With HSE, we obtain for BaV2O6 (Pbcn, No. 60) a calculated VBM–CBM gap of 3.87 eV.
With r²SCAN, we obtain for L12 Cu3Al(110) surface a WF of 4.57 eV.
With r²SCAN, we obtain for ZrTi2N3(10-12) surface (P-3m1, No. 164) (slab: large) a H adsorption energy (r2SCAN) of -0.35 eV.
With r2SCAN+U, we obtain for Ca4Ni3V(P2O7)4 (P1, No. 1) (gap: own, wavelength: 589, thickness: 500) a calculated absorption onset relative to the band gap of 0.15 eV, a calculated Kane energy parameter of the lowest vertical band-to-band transition of 0.00 eV, an index of refraction at 589 nm of 1.74 and a birefringence Δn at 589 nm of 0.028.
With r2SCAN+U, we obtain for the (101) surface of Gd2FeSbO7 (Imma) a surface energy of 1.44 J m⁻².
Calculations on MnV2O7 (R-3) with r2SCAN+U yield a cell volume per atom of 15.2 Å3/atom.
Calculations on Ti2WC3 (P-3m1, No. 164) with r²SCAN yield an E_f of -0.67 eV/atom.
Calculations on YMn3O5 (P63/mmc) with r²SCAN yield an E_f of -2.51 eV/atom.
Calculations on MgZr2Cu2(100) surface (P4/mbm, No. 127) with r²SCAN yield a surface energy of 1.78 J m⁻².
With optB86b-vdW, we obtain for LiNb2S4 (R-3m, No. 166) a density of 4.39 g/cc, a formation energy with respect to competing phases of 26 meV/atom and an electronic DOS g(EF) of 0.43 per eV per atom.
Calculations on Mn4NiTe2 (I4/mcm, No. 140) with r²SCAN yield a weighted surface energy of the Wulff shape of 0.31 J m⁻², a percentage of total facet area from the dominant form in the equilibrium morphology of 86 %, a Wulff shape flatness of 1, a Wulff shape elongation of 3.15 and a 5 nm particle formation energy of -0.219 eV/atom.
With r²SCAN, we obtain for Ta2InC (P63/mmc) a bulk modulus of 181 GPa.
With r²SCAN, we obtain for SeO2 (Ama2, No. 40) a net magnetization of 0.00 μ_B/atom.
Calculations on Sr2CoNbO6 (Fm-3m, No. 225) with r2SCAN+U yield an E_f of -2.80 eV/atom.
With HSE, we obtain for Cs2PdS (Cmcm, No. 63) a calculated minimum direct energy gap of 1.51 eV, a calculated energy gap including spin-orbit interaction of 1.40 eV, a density of 5.26 g/cc and a formation energy with respect to competing phases of 8 meV/atom.
With r²SCAN, we obtain for Mg6Cd2Ti4O7 (P-3m1, No. 164) an E_f of -2.17 eV/atom.
Calculations on TiSb2 (Pnma) with r2SCAN+rVV10 yield a shear modulus G of 56 GPa and a tensile modulus of 140 GPa.
Calculations on NaZn3AlSe5 (P212121) with HSE yield a calculated VBM–CBM gap of 2.79 eV.
With r²SCAN, we obtain for Mn3Fe3Si2P (P-62m, No. 189) a density of 6.58 g/cc, a formation energy with respect to competing phases of -16 meV/atom, a cohesive energy of 4.48 eV/atom and an electronic DOS g(EF) of 0.42 per eV per atom.
With HSE, we obtain for ScAl3O6 (Pna21, No. 33) a calculated VBM–CBM gap of 6.93 eV.
With r²SCAN, we obtain for NaHf3TaC3Se2 (R3m) a cell volume per atom of 15.2 Å3/atom.
With r²SCAN, we obtain for V3WRe5Al(118) surface (I4/mmm, No. 139) a surface energy of 3.48 J m⁻².
With HSEsol, we obtain for AgCd4Sc(BF4)4F12 (P-1, No. 2) a net magnetization of 0.00 μ_B/atom.
With r²SCAN, we obtain for La3InAs3 (P4/nmm, No. 129) a net magnetization of 0.00 μ_B/atom.